Computed values

1. monoclinic zinc dicyanoaurate [C2/c]: r2SCAN+rVV10 formation energy per atom 0.25 eV atom⁻¹
2. monoclinic Tc₂MoV₈ [C2/m]: r²SCAN volume per atom 13.5 Å3/atom